Computed values

Q: What does transition-state theory on HSE06-D3(BJ)//r2SCAN+rVV10 give for the reaction [C4H9S]* + HfCl4 → Cl* + [C4H9S]HfCl3* at a full inhibitor layer of butanethiol (bound by BuSH + OH* → C4H9S* + H2O; 3.8 per nm²) on hydroxylated monoclinic HfO2(-111) surface with 2.3 terminal and 2.3 bridging OH groups per nm² (1.31 nm² cell, gas at 10 Pa) (remark: not checked against measurements; from a constrained structure, not a true saddle; in the adsorbed product the ligand only bridges to the surface; the product can fall back, so it assumes a further step that takes 1 s; the top may be a constrained point on the way into the layer; the top of the way in, as none of the reaction's own was located; with estimated vibrations)?
A: The log10 of the site-normalised net rate (s⁻¹) at 150 °C, parallel reactions not considered is 3.5, the log10 of the site-normalised net rate (s⁻¹) at 250 °C, parallel reactions not considered is 3.2 and the log10 of the site-normalised net rate (s⁻¹) at 350 °C, parallel reactions not considered is 1.9.